Simulation summary

* Si0.5Ge0.5(100)-(2×1), with one Cl on each dimer atom, after adsorbing 6.5 O per nm², reaction 1/2 O2(g) → O(surface), 1.23 nm² cell: HSE06//r2SCAN+rVV10 (remark: r2SCAN+rVV10 missed its lab check on metals; a rebuilt layer, which a real surface needn't reach; one random arrangement of the alloy) mean reaction energy (from zero up to this coverage) -3.67 eV, mean reaction energy (from 3.3 per nm² up to this coverage) -3.72 eV
* initially bare Cu(110), after adsorbing 8.4 S per nm², reaction 1/2 S2(g) → S(surface), 0.72 nm² cell: RPBE//r2SCAN+rVV10 (remark: r2SCAN+rVV10 missed its lab check; a rebuilt layer, which a real surface needn't reach) mean reaction energy (from zero up to this coverage) -1.52 eV, mean reaction energy (from 5.6 per nm² up to this coverage) -0.71 eV
* pristine monoclinic HfO₂(-111) slab after swapping 3.1 O atoms per nm² for 2 Cl atoms each, reaction O(surface) + Cl2(g) → 2 Cl(surface) + 1/2 O2(g), surface area of 1.31 nm² per cell: rev-vdW-DF2//r2SCAN+rVV10 (remark: not checked against measurements) mean reaction energy (from zero up to this coverage) -0.83 eV
* initially bare diamond(100), with symmetric dimers (2×1), after adsorbing 19.8 H per nm², reaction H(g) → H(surface), 1.01 nm² cell: RPBE//r2SCAN+rVV10 (remark: r2SCAN+rVV10 missed its lab check on metals; a rebuilt layer, which a real surface needn't reach; r2SCAN+rVV10's magnetism here may be an artefact) mean reaction energy (from zero up to this coverage) -3.64 eV